Computed values

## Na2NiAl10O17 (space group R3m)
r2SCAN results
net magnetic moment μ: 0.00 μ_B/atom

## BaNi2P4 (space group Cccm), (013) surface, no spin
r2SCAN results
E_vac − E_F: 3.78 eV

## Be15In2Ge15N32 (space group P1)
r²SCANh results
decomposition energy ΔE_d (compound minus competing phases): 45 meV atom⁻¹

## Pt5Au4B (space group Cmcm)
r2SCAN results
crystallographic density D_x: 19.16 g/cm^3
decomposition energy ΔE_d (compound minus competing phases): 66 meV atom⁻¹
atomization energy per atom: 4.87 eV/atom
N(E_F): 0.41 per eV per atom

## BAsO3 (space group R3)
r²SCAN+rVV10 results
bulk modulus B_0: 36 GPa

## SrCa2O3 (space group P-3m1)
HSE06 results
theoretical bandgap: 4.97 eV

## AgNb2O6 (space group P21/c)
r2SCAN results
atomic volume: 12.6 Å³ per atom

## Ca2Mg2As2Se (space group R-3m), point defect V_Se×, Se-rich limit
r2SCAN results
ΔE_f: 5.15 eV

## Ga7Se10 (space group R32), (10-10) face, slab: large
the study of adsorption in HSE06+D4 (starting from r²SCAN+rVV10's structures) results
CO adsorption energy (HSE06+D4): -0.73 eV

## La4Si4O13 (space group P-1), (010) face
r2SCAN results
surface energy: 0.80 J m⁻²

## MoTe (space group P213)
r²SCANh results
net magnetic moment μ: 0.00 μ_B/atom

## W7N8 (space group Ama2)
r2SCAN results
crystallographic density D_x: 14.67 g/cm^3
decomposition energy ΔE_d (compound minus competing phases): 305 meV atom⁻¹
atomization energy per atom: 6.48 eV/atom
N(E_F): 0.30 per eV per atom

## Ba2IrO4 (space group I4/mmm)
r2SCAN results
atomic volume: 15.4 Å³ per atom

## MnIr3PtGa3 (space group I41/amd)
r2SCAN results
ΔH_f: -0.51 eV/atom

## Bi2Si2O7 (space group Aea2)
r2SCAN results
theoretical smallest valence-to-conduction band separation at the same k-point: 3.70 eV

## Ir7N2 (space group P-3m1), (0001) face
the study of adsorption in HSE06+D4 (starting from r²SCAN+rVV10's structures) results
hydrogen adsorption energy E_ads at the HSE06-D4 level: -1.43 eV